{"compound": "aqueous-phase scission of the germanium–silicon bond in Ge(SiH₃)(OH)F-SiH₃ (a molecular model for SiGe) by the OH⁻ ion", "system": "3 extra explicit H2O, [etchant] = 1 M, associative pathway", "method": "PBE0-D3(BJ)/SMD//B3LYP-D4", "remark": "this method missed its lab check", "Gibbs energy of the reactant complex relative to the separated reactants (25 °C) [kJ/mol]": -1.2, "Gibbs energy of the first transition state relative to the separated reactants (Ge-O forms and H transfer, 25 °C) [kJ/mol]": 15.8, "Gibbs energy of the first intermediate relative to the separated reactants (adduct, 25 °C) [kJ/mol]": -9.1, "Gibbs energy of the second transition state relative to the separated reactants (Ge-Si breaks, 25 °C) [kJ/mol]": 71.3, "Gibbs energy of the second intermediate relative to the separated reactants (with the bond broken and a new group on the center, 25 °C) [kJ/mol]": 66.4, "Gibbs energy of the third transition state relative to the separated reactants (H transfer, 25 °C) [kJ/mol]": 70.4}